DFT results

NF3 adsorbed on a bare amorphous InGaZnO4 slab, coverage 0.86 per nm², reacted: split into NO (with O from the surface, on O), F (on In and Zn) and 2 × F (on Ga), 3 F-N bonds opened | r²SCAN+rVV10 (remark: not checked against measurements; one small patch, and a learned potential made the glass; other products may be lower) | reactive adsorption energy from the gas (negative if exothermic) -5.98 eV
hydroxylated α-cristobalite SiO2(101) with 4.9 single silanols per nm², reaction O-Ru(EtCp)* + N2H4 → O-Ru(NHNH2)* + EtCpH (co-reactant's ligand exchange; following O-H* + Ru(EtCp)(dmpd) → O-Ru(EtCp)* + Hdmpd; the grafted Ru is bonded to one O and one OH of the surface; dmpd = 2,4-dimethylpentadienyl), periodic surface cell, 1.63 nm² | rev-vdW-DF2//r²SCAN+rVV10 (remark: not checked against measurements; the reference surface relaxed to a lower form) | adsorption energy of the reactant before it reacts (negative values mean binding) -1.47 eV | reaction energy ΔE, separated reactants → separated products 2.39 eV | reaction energy from separated reactants to separated products, best site found 2.14 eV | reaction energy ΔE, separated reactants → adsorbed products (before desorption) -0.39 eV | ΔE_des of the gaseous product 2.78 eV
N* on hcp Ru(10-11), one adsorbate per cell, termination whose next layer down is at a depth of 0.34 Å, surface supercell area 105 Å² | LAK + Boltzmann transport (remark: the same calculation in r2SCAN missed its lab check) | complement of the specularity parameter, 1 - p (0 for specular scattering) 0.678 | dρ/d(1/t) per surface in the thick-film limit, averaged over transport directions 6.10 μΩ cm nm | one surface's contribution to (ρ − ρ0)d in a thick film with current along [1-210] 5.58 μΩ cm nm | one surface's contribution to (ρ − ρ0)d in a thick film with current along [10-1-2] 6.61 μΩ cm nm | diffuse-scattering cross-section of a single defect 16.1 Å² | surface-defect resistivity increase times thickness, referred to the clean surface, per 1 nm⁻² of defects 1.45 μΩ cm nm
monoclinic HfO2, F–H defect pair (F_O–H_i), on O bonded to 3 Hf at 2.08 Å on average, magnetization 1 μB per cell at charge -1 and 0 μB per cell at charge -2, not the lowest-energy form at charge -2 | HISS (remark: one charge is never the lowest (negative U); such values missed their lab check) | E_opt (vertical), electron photoionization to the conduction band from charge -2 0.99 eV